Relaxed structures from a DFT study of an adatom of Ag on free-standing monolayer 1T-HfS2

They can include metastable forms and reference structures, such as a clean host or a free molecule. Learned potentials proposed many of the starting structures, and made any amorphous part.

A slab (AgHf36S72, net moment 1 μB), relaxed in HSE06:
109
Lattice="21.8967 0 0 -10.9484 18.9631 0 0 0 19" pbc="T T F"
S 12.756 1.071 7.34
S 16.398 1.073 7.301
S 20.098 1.067 7.286
S 18.246 4.202 7.35
S 16.417 7.37 7.347
S -3.65 10.532 7.346
S -5.478 13.696 7.348
S -1.823 13.696 7.339
S 1.832 13.691 7.347
S 5.482 13.671 7.342
S 7.305 16.823 7.304
S 0 16.863 7.347
S 3.659 16.86 7.345
S 1.845 1.072 7.355
S 5.476 1.064 7.366
S 9.12 1.066 7.37
S 0.027 4.221 7.354
S 3.657 4.218 7.383
S 7.299 4.219 7.39
S 10.939 4.219 7.382
S 14.575 4.222 7.354
S -1.818 7.37 7.351
S 1.836 7.371 7.364
S 5.479 7.372 7.39
S 9.12 7.373 7.386
S 12.763 7.373 7.374
S 0.007 10.53 7.352
S 3.659 10.525 7.371
S 7.3 10.525 7.385
S 10.941 10.527 7.376
S 14.59 10.531 7.359
S 9.12 13.672 7.357
S 12.766 13.693 7.351
S -7.3 16.863 7.355
S -3.651 16.864 7.353
S 10.938 16.859 7.353
Hf 18.248 0 8.594
Hf 14.556 0.016 8.747
Hf -1.789 3.187 8.75
Hf 5.467 15.758 8.75
Hf 0.041 0.017 8.751
Hf 7.299 0 8.798
Hf 10.934 -0.001 8.793
Hf 1.845 3.172 8.816
Hf 5.48 3.164 8.822
Hf 9.118 3.163 8.819
Hf 12.753 3.171 8.811
Hf 16.387 3.189 8.756
Hf -3.647 6.328 8.777
Hf 0.007 6.335 8.797
Hf 3.655 6.325 8.822
Hf 7.298 6.321 8.831
Hf 10.944 6.324 8.823
Hf 14.591 6.335 8.799
Hf -5.473 9.483 8.782
Hf -1.825 9.485 8.779
Hf 1.826 9.481 8.798
Hf 5.473 9.475 8.821
Hf 9.124 9.476 8.825
Hf 12.773 9.481 8.803
Hf -7.297 12.642 8.784
Hf -3.648 12.642 8.778
Hf -0.002 12.641 8.777
Hf 3.642 12.63 8.795
Hf 7.298 12.619 8.815
Hf 10.957 12.629 8.803
Hf -9.117 15.8 8.782
Hf -5.471 15.8 8.782
Hf -1.826 15.801 8.777
Hf 1.818 15.798 8.772
Hf 9.131 15.757 8.76
Hf -7.283 18.961 8.799
S -0.015 2.099 10.213
S 3.646 2.099 10.246
S 7.3 2.097 10.249
S 10.952 2.098 10.242
S 14.613 2.096 10.21
S 18.249 2.1 10.182
S -1.827 5.255 10.22
S 1.816 5.269 10.245
S 16.427 5.257 10.214
S -3.647 8.424 10.214
S -0.008 8.432 10.226
S 3.641 8.433 10.25
S 14.606 8.431 10.231
S -5.471 11.589 10.22
S -1.825 11.589 10.212
S 1.819 11.594 10.232
S 5.468 11.595 10.245
S 12.78 11.593 10.233
S -3.648 14.748 10.213
S -7.3 14.752 10.217
S 0.005 14.752 10.21
S 3.655 14.758 10.208
S 7.296 14.768 10.214
S 10.941 14.758 10.218
S -9.136 17.915 10.222
S -5.474 17.901 10.228
S -1.822 17.902 10.231
S 1.835 17.91 10.206
S 5.478 17.913 10.19
S 9.118 17.916 10.184
S 5.471 5.266 10.266
S 9.127 5.264 10.259
S 12.782 5.266 10.251
S 7.298 8.431 10.26
S 10.957 8.432 10.251
S 9.127 11.596 10.255
Ag 18.244 -0.001 11.714

A slab (AgHf36S72, net moment 1 μB), relaxed in HSE06:
109
Lattice="21.8967 0 0 -10.9484 18.9631 0 0 0 19" pbc="T T F"
S 1.838 1.07 7.343
S 16.41 1.07 7.345
S 20.071 1.053 7.32
S 0.021 4.217 7.344
S 18.226 4.217 7.343
S 7.307 16.837 7.346
S 10.94 16.836 7.342
S 5.482 1.062 7.366
S 9.124 1.062 7.384
S 12.766 1.063 7.368
S 3.673 4.227 7.366
S 7.306 4.222 7.396
S 10.942 4.222 7.396
S 14.573 4.229 7.371
S -1.825 7.377 7.362
S 1.836 7.377 7.367
S 5.484 7.376 7.396
S 9.124 7.375 7.402
S 12.764 7.377 7.398
S 16.41 7.377 7.37
S -3.653 10.535 7.375
S 0.003 10.535 7.373
S 3.657 10.531 7.385
S 7.303 10.526 7.396
S 10.945 10.526 7.398
S 14.59 10.53 7.386
S -5.476 13.692 7.374
S -1.825 13.695 7.371
S 1.826 13.693 7.374
S 5.478 13.684 7.368
S 9.124 13.667 7.37
S 12.769 13.683 7.369
S -7.297 16.854 7.361
S -3.648 16.858 7.372
S -0.002 16.859 7.374
S 3.648 16.855 7.362
Hf -1.825 3.192 8.713
Hf -10.921 18.947 8.711
Hf 7.27 18.947 8.715
Hf 7.301 -0.001 8.808
Hf 10.945 -0.002 8.809
Hf 1.877 3.191 8.771
Hf 5.492 3.162 8.824
Hf 9.122 3.162 8.827
Hf 12.753 3.16 8.826
Hf 16.369 3.191 8.772
Hf -3.653 6.334 8.792
Hf 0.004 6.335 8.791
Hf 3.659 6.337 8.824
Hf 7.3 6.322 8.841
Hf 10.944 6.322 8.842
Hf 14.587 6.337 8.827
Hf -5.475 9.485 8.81
Hf -1.824 9.486 8.801
Hf 1.825 9.484 8.81
Hf 5.474 9.48 8.828
Hf 9.122 9.478 8.843
Hf 12.77 9.48 8.83
Hf -7.297 12.64 8.81
Hf -3.648 12.643 8.808
Hf 0 12.642 8.808
Hf 3.647 12.639 8.811
Hf 7.289 12.625 8.826
Hf 10.956 12.625 8.826
Hf 9.123 15.741 8.772
Hf -9.114 15.793 8.791
Hf -5.47 15.801 8.799
Hf -1.825 15.802 8.808
Hf 1.821 15.8 8.801
Hf 5.464 15.792 8.793
Hf -7.286 18.96 8.79
Hf 3.635 18.959 8.793
S 0.014 2.115 10.209
S 3.639 2.104 10.229
S 14.607 2.105 10.232
S 18.231 2.116 10.209
S -1.825 5.242 10.216
S 1.817 5.26 10.23
S 16.429 5.26 10.231
S -3.645 8.42 10.237
S -0.006 8.421 10.235
S -5.473 11.589 10.25
S -1.826 11.585 10.24
S -7.304 14.757 10.236
S -3.654 14.751 10.24
S 0.002 14.751 10.241
S 3.652 14.757 10.236
S 7.301 14.759 10.232
S 10.945 14.759 10.23
S -9.146 17.922 10.214
S -5.484 17.908 10.234
S -1.826 17.908 10.249
S 1.832 17.909 10.236
S 5.495 17.922 10.217
S 9.124 17.891 10.209
S 7.297 2.099 10.258
S 10.948 2.099 10.258
S 5.467 5.263 10.269
S 9.122 5.262 10.272
S 12.778 5.264 10.269
S 3.642 8.431 10.259
S 7.293 8.43 10.272
S 10.952 8.43 10.274
S 14.604 8.431 10.259
S 1.822 11.589 10.25
S 5.467 11.593 10.259
S 9.123 11.595 10.27
S 12.779 11.593 10.259
Ag 20.073 1.053 11.68

A slab (AgHf36S72, charge -1), relaxed in r2SCAN+rVV10:
109
Lattice="21.7999 0 0 -10.8999 18.8793 0 0 0 19" pbc="T T F"
S 1.821 1.042 7.431
S 9.089 1.05 7.422
S 12.716 1.05 7.424
S 19.984 1.043 7.432
S 5.469 1.057 7.413
S 16.336 1.057 7.413
S 0.002 4.191 7.43
S 3.636 4.193 7.415
S 7.273 4.196 7.423
S 10.903 4.194 7.415
S 14.532 4.196 7.423
S 18.168 4.194 7.415
S -1.813 7.34 7.424
S 1.818 7.34 7.424
S 5.454 7.34 7.423
S 9.086 7.337 7.423
S 12.719 7.337 7.422
S 16.351 7.34 7.424
S -3.631 10.489 7.424
S 0.002 10.488 7.416
S 3.636 10.489 7.424
S 7.27 10.488 7.415
S 10.902 10.469 7.413
S 14.535 10.488 7.415
S -5.451 13.636 7.429
S -1.815 13.634 7.424
S 1.82 13.634 7.424
S 5.456 13.636 7.43
S 9.092 13.636 7.431
S 12.713 13.636 7.432
S -7.268 16.785 7.432
S -3.631 16.782 7.415
S 0.002 16.782 7.424
S 3.636 16.782 7.415
S 7.273 16.785 7.432
S 10.903 16.781 7.46
Hf 0.003 0.035 8.849
Hf 3.693 0.032 8.835
Hf 18.112 0.032 8.836
Hf 10.903 12.52 8.835
Hf -9.049 15.714 8.849
Hf 9.055 15.714 8.849
Hf 7.29 0 8.87
Hf 10.903 0.001 8.86
Hf 14.515 0 8.871
Hf 9.089 3.147 8.866
Hf 12.716 3.147 8.866
Hf -1.82 3.16 8.868
Hf 1.825 3.16 8.869
Hf 5.464 3.163 8.87
Hf 16.342 3.163 8.871
Hf -3.631 6.296 8.861
Hf 0.002 6.296 8.863
Hf 3.636 6.296 8.861
Hf 7.271 6.291 8.859
Hf 10.903 6.288 8.866
Hf 14.535 6.291 8.86
Hf -5.444 9.437 8.861
Hf -1.813 9.439 8.863
Hf 1.818 9.439 8.863
Hf 5.45 9.437 8.86
Hf 9.076 9.42 8.869
Hf 12.729 9.42 8.869
Hf -7.254 12.573 8.868
Hf -3.627 12.583 8.862
Hf 0.003 12.584 8.863
Hf 3.632 12.583 8.862
Hf 7.26 12.573 8.868
Hf -5.432 15.73 8.868
Hf -1.811 15.73 8.861
Hf 1.816 15.73 8.861
Hf 5.437 15.73 8.868
S 0.003 2.091 10.324
S 3.644 2.098 10.298
S 7.272 2.098 10.314
S 10.903 2.095 10.303
S 14.533 2.098 10.315
S 18.162 2.098 10.298
S -1.813 5.245 10.305
S 1.818 5.245 10.305
S 5.454 5.249 10.305
S 9.084 5.244 10.303
S 12.721 5.244 10.303
S 16.352 5.249 10.307
S -3.63 8.39 10.311
S 0.003 8.389 10.303
S 3.636 8.39 10.31
S 7.265 8.386 10.305
S 10.903 8.387 10.314
S 14.54 8.386 10.306
S -5.445 11.536 10.305
S -1.815 11.537 10.303
S 1.82 11.537 10.302
S 5.451 11.536 10.305
S 9.089 11.529 10.297
S 12.716 11.529 10.298
S 10.902 14.613 10.327
S -7.269 14.685 10.324
S -3.629 14.681 10.305
S 0.003 14.682 10.311
S 3.635 14.681 10.305
S 7.274 14.686 10.324
S -5.442 17.836 10.298
S -1.809 17.827 10.306
S 1.814 17.827 10.307
S 5.448 17.835 10.298
S -9.02 17.864 10.327
S 9.026 17.864 10.329
Ag 10.903 16.78 11.587

A slab (AgHf36S72, charge -2, net moment 1 μB), relaxed in r2SCAN+rVV10:
109
Lattice="21.7999 0 0 -10.8999 18.8793 0 0 0 19" pbc="T T F"
S 5.465 1.058 7.432
S 9.086 1.05 7.44
S 12.715 1.05 7.44
S 16.336 1.058 7.434
S 3.631 4.194 7.446
S 7.269 4.197 7.439
S 10.9 4.196 7.437
S 14.532 4.197 7.44
S 18.169 4.194 7.448
S -1.815 7.342 7.45
S 1.815 7.341 7.448
S 5.45 7.343 7.444
S 9.084 7.34 7.439
S 12.717 7.34 7.44
S 16.352 7.343 7.445
S -3.633 10.491 7.449
S 0 10.489 7.449
S 3.634 10.491 7.448
S 7.267 10.492 7.446
S 10.901 10.472 7.432
S 14.534 10.492 7.447
S -1.818 13.635 7.449
S 1.819 13.635 7.449
S -3.635 16.781 7.447
S 0 16.781 7.444
S 3.637 16.782 7.447
S 1.812 1.042 7.466
S 19.989 1.042 7.466
S 0 4.19 7.459
S -5.455 13.639 7.459
S 5.456 13.639 7.457
S 9.088 13.645 7.466
S 12.713 13.644 7.464
S -7.275 16.782 7.464
S 7.278 16.781 7.466
S 10.9 16.783 7.522
Hf 0.002 0.037 8.903
Hf 3.692 0.034 8.863
Hf 7.288 0.001 8.894
Hf 10.901 0.002 8.883
Hf 14.514 0.001 8.894
Hf 18.11 0.034 8.865
Hf 9.087 3.149 8.885
Hf 12.714 3.149 8.885
Hf -1.822 3.159 8.903
Hf 1.825 3.16 8.903
Hf 5.461 3.164 8.894
Hf 16.34 3.165 8.895
Hf -3.632 6.297 8.889
Hf 0.001 6.295 8.894
Hf 3.634 6.297 8.888
Hf 7.269 6.293 8.882
Hf 10.901 6.29 8.884
Hf 14.533 6.293 8.883
Hf -5.446 9.438 8.889
Hf -1.815 9.44 8.893
Hf 1.817 9.44 8.892
Hf 5.448 9.438 8.888
Hf 9.074 9.422 8.893
Hf 12.727 9.422 8.894
Hf 10.901 12.52 8.863
Hf -7.258 12.575 8.902
Hf -3.631 12.586 8.894
Hf 0.001 12.586 8.892
Hf 3.633 12.586 8.893
Hf 7.26 12.574 8.902
Hf -9.05 15.715 8.901
Hf -5.435 15.733 8.902
Hf -1.813 15.732 8.888
Hf 1.815 15.731 8.888
Hf 5.437 15.733 8.902
Hf 9.053 15.715 8.905
S 3.647 2.102 10.333
S 7.273 2.101 10.334
S 10.901 2.097 10.328
S 14.53 2.101 10.333
S 18.155 2.102 10.334
S -1.817 5.248 10.342
S 1.82 5.248 10.341
S 9.084 5.245 10.327
S 12.718 5.245 10.328
S 16.349 5.25 10.335
S 5.453 5.25 10.335
S -3.632 8.391 10.336
S 0.001 8.392 10.337
S 3.635 8.391 10.335
S 7.264 8.387 10.335
S 10.901 8.385 10.333
S 14.538 8.387 10.336
S -5.447 11.535 10.342
S -1.815 11.537 10.337
S 1.818 11.538 10.337
S 5.449 11.535 10.34
S 9.087 11.525 10.333
S 12.715 11.525 10.332
S -3.629 14.684 10.341
S 0.001 14.684 10.335
S 3.631 14.684 10.341
S -5.439 17.839 10.332
S -1.81 17.83 10.336
S 1.812 17.829 10.335
S 5.441 17.839 10.334
S 0.002 2.1 10.362
S 10.902 14.598 10.381
S -7.264 14.683 10.36
S 7.266 14.683 10.361
S -9.007 17.874 10.381
S 9.01 17.874 10.381
Ag 10.901 16.782 11.568

A slab (AgHf36S72, charge -2, net moment 3 μB), relaxed in r2SCAN+rVV10:
109
Lattice="21.7999 0 0 -10.8999 18.8793 0 0 0 19" pbc="T T F"
S 5.453 1.033 7.444
S 9.087 1.033 7.44
S 12.722 1.033 7.444
S 3.653 4.188 7.429
S 7.273 4.18 7.436
S 10.902 4.18 7.436
S 14.521 4.188 7.429
S 1.819 7.323 7.446
S 5.456 7.325 7.435
S 9.087 7.324 7.434
S 12.719 7.325 7.435
S 16.356 7.323 7.446
S -3.628 10.47 7.445
S 0.002 10.47 7.444
S 3.636 10.471 7.437
S 7.271 10.469 7.431
S 10.904 10.469 7.43
S 14.539 10.471 7.437
S -5.445 13.62 7.441
S -1.813 13.618 7.444
S 1.82 13.62 7.441
S 5.454 13.621 7.438
S 9.087 13.602 7.422
S 12.721 13.621 7.438
S -7.267 16.77 7.449
S -3.631 16.765 7.443
S 0.005 16.766 7.443
S 3.642 16.769 7.449
S 1.814 1.033 7.455
S 16.361 1.033 7.454
S 19.988 1.034 7.51
S 0.001 4.174 7.458
S 18.175 4.174 7.457
S -1.813 7.318 7.456
S 7.274 16.773 7.451
S 10.901 16.774 7.451
Hf 5.474 3.13 8.89
Hf 9.087 3.131 8.88
Hf 12.701 3.13 8.891
Hf -1.812 3.166 8.891
Hf 1.878 3.163 8.86
Hf 16.297 3.162 8.858
Hf 0.011 6.288 8.9
Hf 3.648 6.293 8.89
Hf 7.274 6.278 8.881
Hf 10.901 6.278 8.881
Hf 14.527 6.293 8.891
Hf 18.164 6.288 8.9
Hf -1.813 9.424 8.891
Hf 1.821 9.426 8.884
Hf 5.455 9.423 8.876
Hf 9.087 9.42 8.877
Hf 12.72 9.423 8.876
Hf 16.354 9.426 8.884
Hf -3.629 12.57 8.887
Hf 0.004 12.57 8.887
Hf 3.635 12.568 8.88
Hf 7.261 12.553 8.882
Hf 10.913 12.553 8.882
Hf 14.54 12.568 8.88
Hf -5.445 15.716 8.887
Hf -1.813 15.716 8.887
Hf 1.82 15.716 8.887
Hf 5.447 15.705 8.892
Hf 9.087 15.652 8.854
Hf 12.728 15.705 8.892
Hf -10.864 18.844 8.888
Hf 7.239 18.844 8.887
Hf -7.248 18.863 8.895
Hf -3.626 18.861 8.884
Hf 0.001 18.861 8.884
Hf 3.623 18.863 8.895
S 3.647 2.088 10.329
S 7.275 2.079 10.332
S 10.899 2.079 10.333
S 14.529 2.088 10.329
S 1.834 5.231 10.331
S 5.459 5.231 10.328
S 9.087 5.228 10.325
S 12.716 5.231 10.329
S 16.342 5.23 10.331
S -3.632 8.378 10.339
S 0.007 8.378 10.339
S 3.64 8.38 10.331
S 7.271 8.376 10.322
S 10.904 8.376 10.322
S 14.535 8.38 10.331
S -5.447 11.522 10.328
S -1.813 11.523 10.332
S 1.822 11.522 10.327
S 5.452 11.519 10.327
S 9.087 11.517 10.321
S 12.723 11.519 10.327
S -7.262 14.664 10.333
S -3.629 14.667 10.331
S 0.004 14.667 10.33
S 3.637 14.664 10.333
S 7.274 14.655 10.323
S 10.901 14.655 10.323
S -9.078 17.812 10.348
S -5.443 17.813 10.336
S -1.813 17.813 10.329
S 1.818 17.813 10.336
S 5.453 17.812 10.348
S 0.075 2.12 10.372
S 18.099 2.121 10.371
S -1.812 5.227 10.354
S 9.087 17.732 10.368
Ag 19.986 1.036 11.578

A slab (AgHf36S72, charge -1), relaxed in HSE06:
109
Lattice="21.8967 0 0 -10.9484 18.9631 0 0 0 19" pbc="T T F"
S 1.843 1.051 7.368
S 5.49 1.06 7.369
S 9.127 1.053 7.375
S 12.77 1.053 7.372
S 16.411 1.06 7.36
S 20.06 1.051 7.366
S 0.003 4.215 7.378
S 3.655 4.214 7.365
S 7.302 4.215 7.376
S 10.949 4.214 7.361
S 14.597 4.217 7.372
S 18.247 4.216 7.36
S -1.822 7.376 7.384
S 1.826 7.375 7.384
S 5.477 7.373 7.38
S 9.124 7.371 7.375
S 12.776 7.372 7.375
S 16.424 7.375 7.381
S -3.647 10.536 7.388
S 0.001 10.534 7.381
S 3.649 10.534 7.384
S 7.301 10.53 7.363
S 10.951 10.518 7.368
S 14.6 10.533 7.368
S -5.472 13.695 7.384
S -1.824 13.693 7.388
S 1.825 13.693 7.383
S 5.475 13.693 7.377
S 9.136 13.681 7.367
S 12.767 13.682 7.373
S -7.29 16.868 7.374
S -3.646 16.856 7.369
S 0 16.855 7.381
S 3.648 16.856 7.359
S 7.295 16.868 7.366
S 10.952 16.854 7.355
Hf 0.002 0.031 8.753
Hf 3.704 0.029 8.793
Hf 7.319 -0.001 8.821
Hf 10.951 0 8.807
Hf 14.583 0 8.812
Hf 18.198 0.029 8.787
Hf -1.825 3.17 8.806
Hf 1.83 3.17 8.809
Hf 5.486 3.174 8.819
Hf 9.128 3.16 8.812
Hf 12.774 3.16 8.808
Hf 16.416 3.173 8.812
Hf -3.649 6.32 8.813
Hf 0.001 6.323 8.816
Hf 3.652 6.32 8.814
Hf 7.303 6.319 8.808
Hf 10.951 6.317 8.812
Hf 14.599 6.319 8.807
Hf -5.472 9.479 8.818
Hf -1.824 9.48 8.824
Hf 1.827 9.481 8.822
Hf 5.476 9.48 8.813
Hf 9.118 9.465 8.817
Hf 12.784 9.465 8.82
Hf -7.289 12.633 8.816
Hf -3.645 12.64 8.822
Hf 0.002 12.642 8.824
Hf 3.649 12.64 8.815
Hf 7.294 12.633 8.807
Hf 10.951 12.581 8.792
Hf -9.095 15.786 8.759
Hf -5.462 15.799 8.816
Hf -1.822 15.802 8.818
Hf 1.826 15.803 8.813
Hf 5.466 15.798 8.804
Hf 9.098 15.786 8.753
S 3.654 2.106 10.243
S 10.952 2.105 10.243
S 18.247 2.105 10.237
S -1.821 5.262 10.247
S 1.825 5.263 10.249
S 9.125 5.267 10.245
S 12.777 5.266 10.243
S 5.479 11.591 10.248
S 9.127 11.586 10.241
S 12.772 11.585 10.246
S 3.657 14.748 10.246
S 10.949 14.713 10.247
S -9.092 17.927 10.247
S -5.472 17.912 10.247
S 1.825 17.909 10.25
S 5.476 17.911 10.236
S 9.096 17.926 10.244
S 0.002 2.088 10.252
S 7.304 2.108 10.263
S 14.599 2.106 10.256
S 5.479 5.27 10.252
S 16.423 5.268 10.25
S -3.649 8.424 10.265
S 0.003 8.423 10.256
S 3.654 8.426 10.263
S 7.299 8.423 10.251
S 10.95 8.424 10.262
S 14.602 8.422 10.253
S -5.474 11.589 10.254
S -1.824 11.589 10.26
S 1.831 11.589 10.256
S -3.65 14.748 10.254
S -7.313 14.757 10.259
S 0.004 14.751 10.265
S 7.316 14.757 10.251
S -1.817 17.909 10.254
Ag 10.949 16.855 11.645

A slab (AgHf36S72, charge +1), relaxed in rev-vdW-DF2:
109
Lattice="21.7761 0 0 -10.888 18.8586 0 0 0 19" pbc="T T F"
S 1.837 1.061 7.301
S 19.939 1.06 7.302
S 0 4.181 7.344
S 0 10.475 7.346
S -1.816 13.621 7.345
S 1.817 13.621 7.346
S 10.888 16.736 7.303
S -7.268 16.768 7.345
S -3.628 16.771 7.35
S 7.267 16.767 7.345
S 5.467 1.069 7.353
S 9.078 1.062 7.375
S 12.698 1.061 7.375
S 16.309 1.068 7.353
S 3.659 4.201 7.354
S 7.269 4.197 7.39
S 10.888 4.198 7.398
S 14.507 4.197 7.389
S 18.117 4.201 7.353
S -1.823 7.331 7.35
S 1.823 7.331 7.351
S 5.458 7.332 7.378
S 9.079 7.332 7.401
S 12.696 7.331 7.4
S 16.318 7.332 7.376
S -3.638 10.472 7.356
S 3.639 10.472 7.357
S 7.268 10.466 7.379
S 10.888 10.465 7.393
S 14.507 10.466 7.378
S -5.451 13.614 7.351
S 5.451 13.614 7.353
S 9.079 13.589 7.357
S 12.696 13.589 7.356
S 0 16.773 7.355
S 3.628 16.771 7.351
Hf 0 -0.001 8.613
Hf 3.677 0.015 8.761
Hf 10.888 0 8.817
Hf 18.1 0.015 8.761
Hf 9.081 3.147 8.845
Hf 12.695 3.147 8.844
Hf 1.852 3.176 8.76
Hf 5.467 3.156 8.835
Hf 16.309 3.156 8.834
Hf 19.925 3.176 8.761
Hf -3.637 6.304 8.813
Hf 0 6.299 8.788
Hf 3.637 6.304 8.815
Hf 7.265 6.291 8.847
Hf 14.511 6.29 8.846
Hf -5.444 9.429 8.819
Hf -1.814 9.434 8.795
Hf 1.814 9.434 8.795
Hf 5.444 9.429 8.821
Hf 9.073 9.422 8.849
Hf 12.703 9.421 8.848
Hf 10.888 12.545 8.839
Hf -7.246 12.556 8.816
Hf -3.624 12.57 8.794
Hf 0 12.572 8.793
Hf 3.624 12.571 8.796
Hf 7.247 12.557 8.818
Hf -5.433 15.709 8.788
Hf -1.811 15.712 8.794
Hf 1.811 15.712 8.794
Hf 5.432 15.709 8.79
Hf 9.063 15.666 8.763
Hf 12.713 15.666 8.762
Hf -3.609 18.856 8.812
Hf 3.61 18.857 8.813
Hf 10.888 6.286 8.86
S 0 2.104 10.209
S 3.61 2.084 10.238
S 18.166 2.084 10.238
S -1.81 5.228 10.239
S 1.809 5.228 10.24
S 0 8.377 10.244
S -1.813 11.526 10.245
S 1.812 11.526 10.246
S -7.265 14.678 10.24
S -3.633 14.67 10.244
S 0 14.666 10.245
S 3.632 14.67 10.245
S 7.265 14.678 10.242
S 10.888 14.691 10.241
S -9.066 17.807 10.21
S -5.455 17.812 10.239
S 5.455 17.812 10.239
S 9.065 17.807 10.21
S 7.254 2.085 10.279
S 10.888 2.084 10.286
S 14.522 2.086 10.279
S 5.433 5.239 10.28
S 9.069 5.236 10.301
S 12.707 5.235 10.3
S 16.343 5.239 10.279
S -3.62 8.385 10.261
S 3.619 8.385 10.263
S 7.249 8.386 10.29
S 10.888 8.385 10.302
S 14.527 8.386 10.288
S -5.436 11.531 10.262
S 5.435 11.531 10.264
S 9.067 11.534 10.283
S 12.709 11.534 10.282
S -1.816 17.801 10.26
S 1.816 17.801 10.26
Ag 0 -0.001 11.699

A slab (AgHf36S72, net moment 1 μB), relaxed in rev-vdW-DF2:
109
Lattice="21.7761 0 0 -10.888 18.8586 0 0 0 19" pbc="T T F"
S 16.309 1.062 7.315
S 19.984 1.059 7.311
S 7.26 16.736 7.316
S 1.838 1.068 7.365
S 5.449 1.06 7.386
S 9.068 1.061 7.389
S 12.678 1.068 7.362
S 0.03 4.201 7.364
S 3.64 4.197 7.402
S 7.259 4.197 7.409
S 10.877 4.197 7.403
S 14.488 4.201 7.366
S 18.145 4.183 7.36
S -1.808 7.332 7.366
S 1.828 7.332 7.386
S 5.45 7.331 7.41
S 9.068 7.331 7.408
S 12.689 7.332 7.39
S 16.324 7.332 7.365
S -3.63 10.475 7.364
S 0.007 10.473 7.373
S 3.638 10.466 7.389
S 7.259 10.465 7.404
S 10.88 10.466 7.39
S 14.509 10.472 7.375
S -5.446 13.621 7.364
S -1.814 13.621 7.362
S 1.819 13.615 7.367
S 5.45 13.589 7.363
S 9.068 13.59 7.367
S 12.697 13.614 7.366
S -7.257 16.77 7.367
S -3.63 16.772 7.374
S -0.003 16.77 7.366
S 3.635 16.767 7.36
S 10.881 16.766 7.363
Hf 18.148 0 8.628
Hf 0.046 0.016 8.777
Hf 7.258 0.001 8.835
Hf 10.87 -0.001 8.83
Hf 14.47 0.016 8.776
Hf -1.777 3.176 8.775
Hf 1.837 3.155 8.849
Hf 12.681 3.156 8.849
Hf 16.295 3.175 8.779
Hf -3.63 6.298 8.807
Hf 0.007 6.303 8.829
Hf 14.51 6.302 8.832
Hf -5.444 9.433 8.816
Hf -1.816 9.434 8.814
Hf 1.815 9.429 8.834
Hf 12.703 9.429 8.836
Hf -7.255 12.571 8.816
Hf -3.629 12.572 8.814
Hf -0.004 12.571 8.815
Hf 3.619 12.558 8.831
Hf 10.899 12.557 8.832
Hf -9.063 15.71 8.809
Hf -5.441 15.712 8.815
Hf -1.818 15.713 8.815
Hf 1.804 15.71 8.807
Hf 5.434 15.666 8.776
Hf 9.083 15.666 8.781
Hf -7.241 18.856 8.83
Hf 5.451 3.147 8.858
Hf 9.067 3.147 8.858
Hf 3.635 6.29 8.858
Hf 7.258 6.287 8.871
Hf 10.882 6.29 8.859
Hf 5.443 9.422 8.858
Hf 9.074 9.422 8.86
Hf 7.259 12.547 8.85
S 18.148 2.108 10.229
S 5.432 17.804 10.229
S 9.085 17.805 10.23
S -0.018 2.085 10.254
S 3.625 2.087 10.297
S 7.259 2.085 10.302
S 10.892 2.087 10.297
S 14.536 2.084 10.255
S -1.818 5.227 10.26
S 1.805 5.239 10.296
S 5.44 5.236 10.317
S 9.077 5.236 10.316
S 12.713 5.239 10.3
S 16.337 5.228 10.26
S -3.629 8.377 10.264
S -0.008 8.384 10.28
S 3.62 8.387 10.302
S 7.258 8.386 10.316
S 10.897 8.386 10.303
S 14.526 8.385 10.282
S -5.442 11.525 10.269
S -1.816 11.525 10.267
S 1.808 11.53 10.283
S 5.438 11.533 10.297
S 9.079 11.533 10.301
S 12.71 11.53 10.283
S -7.262 14.67 10.265
S -3.629 14.667 10.267
S 0.004 14.67 10.264
S 3.636 14.677 10.259
S 7.258 14.69 10.256
S 10.882 14.676 10.262
S -9.084 17.813 10.262
S -5.445 17.803 10.281
S -1.813 17.803 10.283
S 1.826 17.813 10.258
Ag 18.143 -0.001 11.689
